Computed values

the Rb2CdF2Cl2(100) surface [No. 139] (film 6.9 angstroms in thickness) was studied in HISS, where its ionisation energy equals 7.37 eV.

A (100) film of Rb2NbO3F (about 10 Å thick, with Cs for the outermost Rb) was studied in r²SCAN, where its ionisation energy equals 3.52 eV.

The (110) surface of AlN [P42/mnm] (9.4 Å film) was studied in HSE06, where its ionisation energy equals 6.34 eV. In experiments on AlN (P63mc), the ionisation energy is 9.5 eV (air-exposed epitaxial film, unchanged after sputter and anneal, synchrotron ARUPS).

the Cs2Hg3Ge2S8(110) surface [No. 2] (film 8.0 angstroms in thickness) was studied in LDA, where its ionisation energy equals 5.56 eV.

A 2D sheet of WMoS3Se [No. 26] (3L) was studied in mTASK (remark: doubtful), where its ionisation energy equals 5.76 eV.

A slab cut parallel to the (100) plane of K2NaNbSe4 (around 12 Å in thickness, indices relative to the ordered structure's axes, outermost Se exchanged for Te) was studied in PBEsol, where its ionisation energy equals 5.62 eV.

Within r²SCAN, the In2ZrCl6(001) surface [No. 12] (film 17.2 angstroms in thickness) is found to have an ionisation energy of 6.87 eV.

Within LDA, the RbScGeBr6(11-20) surface [No. 149] (film 14.0 angstroms in thickness) is found to have an ionisation energy of 6.66 eV.